Computed values

Fe2VS4 (space group P-3m1), (0001) surface | r²SCAN | work function 5.32 eV
Bi1 O6 Sc3 (space group P21/c) | r2SCAN+rVV10 | formation energy -3.22 eV/atom
In2 Pd1 Se6 Si1 (space group I41/amd) | r2SCAN+rVV10 | net magnetic moment 0.00 μB/atom
LaFeSiH (space group Pnma) | PBEsol+DMFT at 600 K with a fixed double counting | magnetic ions' share of the states at the poorer edge of the gap by DMFT, taken as 0 if there is no gap or a wide band sets it 0.00 %
Ga1 Ti2 V1 (space group Fm-3m) | r²SCAN | largest atomic moment 1.82 μB | magnetisation 0.30 T | size of the spin polarisation at Fermi level 27 % | lead of parallel spins over the best other order 123 meV per magnetic atom
Ge1 N2 S1 Si1 (space group P-1) | r2SCAN+rVV10 | density 3.55 g/cm³ | energy above competing phases 60 meV/atom | cohesive energy 5.05 eV/atom
Cd3 O6 Rh1 (space group R-3) | r²SCAN | density 6.76 g/cm³ | energy above competing phases 109 meV/atom | cohesive energy 3.50 eV/atom
Ni10Re2O17 (space group P-3) | r2SCAN+U | bulk modulus 54 GPa
pyrochlore Ca2Ru2O7(110) surface | r²SCAN | ionization energy 5.14 eV
Cu2TaAl (space group C2/m) | r²SCAN | volume 13.8 Å³/atom
MgGeO3 (space group R3c) | DD-RSH-CAM with spin-orbit coupling | calculated excess of the least direct gap over the band gap by DD-RSH-CAM 0.04 eV
Ca3Mn2Ni4As6 (space group I4/mmm) | r²SCAN | volume 17.9 Å³/atom
Cs1 Fe1 O4 Si1 (space group Pmc21) | HSE | calculated least direct gap 4.65 eV
TcAlC2 (space group P63/mmc) | r²SCAN | bulk modulus 299 GPa
Ag1 N1 S1 Zr1 (space group Pmn21) | r2SCANh | formation energy -1.28 eV/atom
NiCoScF7 (space group P-1) | r2SCAN+U | net magnetic moment 0.05 μB/atom